Simulation summary

monoclinic Ti$_5$TaN$_6$ (C2/m, No. 12), pair: Ta Ti | a learned potential | minimum MLIP antisite pair formation energy (cells relaxed with the MLIP, not with DFT) 0.08 eV | E(lowest other ordering) − E(crystal) from an ML potential (ML-relaxed cells without DFT relaxation, smallest cells only unless clearly negative in another) 1 meV/atom
rhombohedral ZrNbC$_2$ (R-3m, No. 166), pair: Nb Zr | a learned potential | minimum MLIP antisite pair formation energy (cells relaxed with the MLIP, not with DFT) 0.20 eV | E(lowest other ordering) − E(crystal) from an ML potential (ML-relaxed cells without DFT relaxation, smallest cells only unless clearly negative in another) 11 meV/atom
rhombohedral CaBi$_2$Se$_4$ (R-3m, No. 166), pair: Bi Ca | a learned potential | minimum MLIP antisite pair formation energy (cells relaxed with the MLIP, not with DFT) -0.10 eV | E(lowest other ordering) − E(crystal) from an ML potential (ML-relaxed cells without DFT relaxation, smallest cells only unless clearly negative in another) -4 meV/atom
orthorhombic Zr$_8$Sn (Cmcm, No. 63), pair: Sn Zr | a learned potential | minimum MLIP antisite pair formation energy (cells relaxed with the MLIP, not with DFT) 0.09 eV | E(lowest other ordering) − E(crystal) from an ML potential (ML-relaxed cells without DFT relaxation, smallest cells only unless clearly negative in another) 19 meV/atom
HgZn3Te4 (I-42m), pair: Hg Zn | a learned potential | minimum MLIP antisite pair formation energy (cells relaxed with the MLIP, not with DFT) 0.02 eV | E(lowest other ordering) − E(crystal) from an ML potential (ML-relaxed cells without DFT relaxation, smallest cells only unless clearly negative in another) 2 meV/atom